Simulation summary

- LaCoSi2 in Cmcm: MS-PBEl calculated band-gap energy 0.00 eV
- La3NiN3 in P4/mmm: rSCAN calculated band-gap energy 0.00 eV
- Na2O in Fd-3m, (111) in-plane biaxial strain of -1%: hybrid DFT (HSE06) calculated band-gap energy 2.29 eV
- CaLaScCu6 in P6/mmm: DFT (r2SCAN) calculated band-gap energy 0.00 eV
- MgSc4Ir2 in R-3m: hybrid DFT (HSE06) calculated band-gap energy 0.00 eV
- Ti2Nb2MoNi in P4mm, (110) in-plane biaxial strain of -1.5%: DFT (PBEsol) calculated band-gap energy 0.00 eV
- Ba3NbFe2S9 in P-3m1, at 1 GPa: hybrid DFT (HSE06) calculated band-gap energy 0.00 eV
- WTa2S2Se2Te2 in P3m1: hybrid DFT (HSE06) calculated band-gap energy 0.00 eV
- TiCuB in P-3m1, (0001) in-plane biaxial strain of -3%: DFT-LDA calculated band-gap energy 0.00 eV
- Ir5Ni3 in I-4m2, (001) in-plane biaxial strain of -0.8%: HISS+SOC calculated band-gap energy 0.00 eV
- YZnSbO in P4/nmm: hybrid DFT (HSE06) calculated band-gap energy 0.77 eV
- Ag2HgGeSeTe3 in Ama2: hybrid DFT (HSE06) calculated band-gap energy 0.16 eV